1. Mo2NbIn3S6 (space group P-62m): r2SCAN hyperbolic bandwidth 0.90 eV, C* (CIE L*C*h) 10, CIELAB lightness 68, CIE a* -2, b* color value (+ yellow, − blue) -9, minimum ħω_p over polarizations 1.62 eV
2. rock salt NbC: r2SCAN hyperbolic bandwidth 0.00 eV, C* (CIE L*C*h) 10, CIELAB lightness 71, CIE a* 1, b* color value (+ yellow, − blue) 10, minimum ħω_p over polarizations 7.66 eV
3. Re2Hf (space group Fd-3m): r2SCAN hyperbolic bandwidth 0.00 eV, C* (CIE L*C*h) 1, CIELAB lightness 83, CIE a* -1, b* color value (+ yellow, − blue) 0.00, minimum ħω_p over polarizations 5.83 eV
4. δ-Pd2Al3 (space group P-3m1): r2SCAN hyperbolic bandwidth 0.00 eV, C* (CIE L*C*h) 14, CIELAB lightness 78, CIE a* -1, b* color value (+ yellow, − blue) 14, minimum ħω_p over polarizations 5.02 eV